{"compound": "Cd1 La2 O6 Si1", "space_group": "R-3", "system": "keeping the MgLa₂SiO₆ lattice", "method": "r²SCAN", "remark": "without LO-TO splitting", "highest Γ-point phonon frequency [1/cm]": 869}
{"compound": "YNiCdSi2", "space_group": "I-4m2", "system": "on the lattice of YNiZnSi2", "method": "optB86b-vdW", "calculated energy gap [eV]": 0.00}
{"compound": "In4GaN5", "space_group": "R3m", "method": "r²SCAN", "mean atomic volume [Å³ per atom]": 14.8}
{"compound": "F5 K2 Mo1 O1", "space_group": "I4mm", "method": "r²SCAN", "remark": "doubtful: two programs disagree under PBEsol", "mean atomic volume [Å³ per atom]": 16.4}
{"compound": "Ge4 Pb1 Si3", "space_group": "R3m", "system": "biaxial ε∥ = -1.5%, (0001) plane", "method": "PET-MAD-S 1.6 (machine-learned potential)", "remark": "without LO-TO splitting", "highest Γ-point phonon frequency [1/cm]": 400}
{"compound": "alpha-N", "space_group": "Pa-3", "method": "rev-vdW-DF2", "remark": "doubtful: the result may have an error that comes from the set-up or the analysis", "lowest ω_opt(Γ) (< 0 if imaginary) [1/cm]": -87.86}
{"compound": "Al1 P1", "space_group": "P4₂/mnm", "method": "r²SCAN", "E − EZB [meV/atom]": 72.45}
{"compound": "Cl3 Cs2 Tl1", "space_group": "Immm", "method": "PET-OMAD-S+D3(BJ) (machine-learned potential)", "lowest ω_opt(Γ) (< 0 if imaginary) [1/cm]": -46.82}
{"compound": "Ga1 Li1 S1 Te1", "space_group": "Cc", "method": "GGA-PBEsol", "Hill shear modulus [GPa]": 16.39, "E_VRH [GPa]": 42.79, "Γ-point frequency of the computational cell's topmost phonon branch [1/cm]": 381.5, "νH": 0.306, "longitudinal wave speed cL in a polycrystal [km/s]": 3.795, "transverse wave speed cT in a polycrystalline solid [km/s]": 2.008}
{"compound": "Mo1 Ti1", "space_group": "Cmmm", "method": "PET-OMAD-S (machine-learned potential)", "remark": "without LO-TO splitting", "highest Γ-point phonon frequency [1/cm]": 235}
{"compound": "chalcopyrite LiGaTe₂", "method": "GGA-PBEsol", "harmonic mean of the directional hole effective masses [m0]": 0.332, "Hill shear modulus [GPa]": 12.40, "E_VRH [GPa]": 32.63, "c11 [GPa]": 40.68, "c12 [GPa]": 20.07, "c13 [GPa]": 25.89}
{"compound": "Cl1 Cu1 O2 Sr2", "space_group": "R-3m", "method": "r²SCAN", "Hill shear modulus [GPa]": 20.75, "E_VRH [GPa]": 55.41, "c11 [GPa]": 89.77, "c12 [GPa]": 45.97, "c13 [GPa]": 36.15}
{"compound": "Ba1 Cs1 F3", "space_group": "R3c", "method": "GGA-PBEsol", "calculated energy gap [eV]": 5.78}
{"compound": "Au2 Co1 Ru1", "space_group": "I-4m2", "system": "keeping the RuRhAu₂ lattice", "method": "HSE", "mean density of states in a window of roughly ±0.2 eV centred on EF [states/eV per atom]": 0.387, "spin polarization around the Fermi energy [%]": -50.18, "maximum site-projected spin moment [Bohr magnetons]": 2.286}
{"compound": "In3Al2P5", "space_group": "I-4m2", "method": "TASK", "electron effective mass m* [m0]": 0.28}
{"compound": "Ba1 O6 Ta2", "space_group": "P-31m", "system": "biaxial ε∥ = -3%, (11-20) plane", "method": "r²SCAN", "lattice strain Δd/d0 of the (11-20) planes [%]": 2.562}